First-principles data

Q: What does r²SCAN+rVV10 give for L12 ScPt3 (space group Pm-3m, #221)?
A: The calculated band gap is 0.00 eV.

Q: What does GGA-PBE give for LaCeBr6 (space group P-6) (+1.5% uniaxial strain along [0001])?
A: The volume is 32.0 Å³/atom.

Task: estimate the r²SCAN+D3(BJ) result for B4N3P (space group P-6m2).
Answer: volume 10.7 Å³/atom

Q: What does GGA-PBEsol give for a 2D form of BiSb3Se4Te2?
A: The electron affinity is 4.74 eV.

Q: What does GGA-PBEsol give for In6AlP4As3 (space group R3m, #160)?
A: The energy of formation is -0.23 eV/atom.

Q: What does GFN1-xTB (tight binding) give for wurtzite AlAs (space group P6_3mc, #186) (with the lattice vectors of GaAs)?
A: The shear modulus (Hill average) is 25.51 GPa, the Young's modulus (Hill average) is 60.84 GPa, the elastic constant C11 is 69.56 GPa, the elastic constant C12 is 18.12 GPa, the elastic constant C13 is 8.81 GPa and the elastic constant C33 is 86.42 GPa.
In the lab, unstrained AlAs (F-43m) shows a shear modulus of 44 GPa and a Young's modulus of 116 GPa.

Task: estimate the GGA-PBE result for Co3NiSi8 (space group Cmmm) (-1.5% biaxial strain in the (001) plane).
Answer: density of states within about 0.4 eV of the Fermi level 0.269 states/eV per atom

Q: What does RPBE give for a 2D form of GeSe (both in-plane lattice constants changed by +3%) (remark: doubtful: it relaxed to a cell whose proportions differ from the given one's by over 8%)?
A: The energy relative to the unstrained cell is 8.877 meV/atom and the mean in-plane stress, positive in tension is 0.869 N/m.